HSE06 predicts that ZnTa4C2S (No. 187) has a formation energy of -0.66 eV atom⁻¹.